First-principles data

| formula | symmetry | case | theory | result |
|---|---|---|---|---|
| Sc2ZrN3 | Immm, no. 71 | - | r2SCAN | K0 231 GPa |
| Cs2Cu2MgI6 | P2_1/m, no. 11 | (1 1 1) surface plane | r2SCAN+rVV10 | E_surf 0.23 J m⁻² |
| CaGd2O3 | I4/mmm, no. 139 | - | r2SCAN | K0 138 GPa |
| BaInAlO4 | P6_3, no. 173 | - | r2SCAN | net spin moment 0.00 μB/atom |